DFT results

HSE06 predicts that orthorhombic BaCu₃O₄ in Cmmm has a formation energy of -1.23 eV atom⁻¹.
derived from ABINIT (r²SCAN) and from the RPA on formation and cohesion (on r²SCAN's orbitals) gives tetragonal InBi in P4₂/mnm a RPA correction to the DFT formation energy of 0.10 eV atom⁻¹.
r²SCAN+U predicts that tetragonal Cr₂WO₄Cl₄ in I4₁/amd has a ρ_calc of 2.90 g/cm3 and an energy above the lowest-energy combination of other phases of 55 meV per atom.
r2SCAN gives the (211) face of cubic Mn₃IrSi in P2₁3 a specific surface energy of 1.91 J/m2.
r2SCAN predicts that orthorhombic CoMnO₃(OH) in Pmn2₁ has a cell volume per atom of 7.8 Å³ per atom.
r²SCAN+U predicts that monoclinic VMo₂O₅ in Cc has a shear modulus of 71 GPa and a Young modulus of 190 GPa.
r²SCAN+U+rVV10 gives orthorhombic NiZrSnO₆ in Pca2₁ a cell volume per atom of 10.6 Å³ per atom.
r²SCAN+rVV10 gives monoclinic MnNi₂Bi in C2/m a largest site-resolved magnetic moment of 3.79 μ_B, a magnetic polarization J of 0.46 T, a modulus of the electron spin polarization P(E_F) of 24 % and an energy of the lowest non-ferromagnetic order relative to the ferromagnetic state of -37 meV per magnetic atom.
r²SCAN+rVV10 predicts that AlZrMoS5 in Cm has a total magnetic moment per atom of 0.00 Bohr magnetons per atom.
r²SCAN+rVV10 predicts that monoclinic YBiSnO₆ in P2/c has a cell volume per atom of 12.7 Å³ per atom.
r²SCAN+rVV10 predicts that tetragonal Pb₂TiO₆ in P4₂/mnm has a formation energy of -1.77 eV atom⁻¹.
r2SCAN predicts that orthorhombic Ge₃N₄ in Pnma has a ρ_calc of 5.51 g/cm3 and a cohesive energy (E_coh) of 4.46 eV atom⁻¹. When Ge3N4 (rhombohedral, R-3) is measured, the density is 5.25 g/cm³ (pycnometry).
r²SCAN+U predicts that monoclinic Ti₃O₅ in P2₁/c has an energy gain of the most stable altermagnetic configuration over the lowest non-altermagnetic one of -5.9 meV per magnetic atom.
r2SCAN gives Mg2Si3(BF4)4F12 in P3 a formation energy of -3.32 eV atom⁻¹.
r2SCAN predicts that tetragonal Ta₂MoFe₆ in I4₁/amd has a cell volume per atom of 13.3 Å³ per atom.
r²SCAN+rVV10 gives triclinic Ti₂SiS₅ in P1 a largest site-resolved magnetic moment of 0.78 μ_B, a magnetic polarization J of 0.03 T and a modulus of the electron spin polarization P(E_F) of 4 %.
r2SCAN predicts that monoclinic Ba₅C₂F₂ in Cm has a formation energy of -1.39 eV atom⁻¹.
r2SCAN gives L12 Ni₃Sn a bulk modulus B of 187 GPa.
r²SCAN+rVV10 gives monoclinic Si₂CO₆ in C2/c a cell volume per atom of 12.3 Å³ per atom.
r2SCAN predicts that rhombohedral Y₉C in R3̄m has a formation energy of -0.12 eV atom⁻¹.
r2SCAN gives rhombohedral CdTh₅S₄ in R3̄m a shear modulus of 34 GPa and a Young modulus of 91 GPa.
r²SCAN+rVV10 gives tetragonal ZnSi₂Bi₂ in I4₁/amd a total magnetic moment per atom of 0.00 Bohr magnetons per atom.
r2SCAN predicts that cubic Y₄RhPt₆Ge₆ in Im3̄m has a bulk modulus B of 141 GPa.
r²SCAN+U gives Fe21Ga7O40 in C2 a cell volume per atom of 10.8 Å³ per atom.